* Ag4Cu3Al [Pmm2]: DFT-LDA cell volume per atom 14.2 Å³ per atom
* defect chalcopyrite ZnGa<sub>2</sub>S<sub>4</sub>, -2% biaxial strain in the (001) plane: GGA-PBE cell volume per atom 21.4 Å³ per atom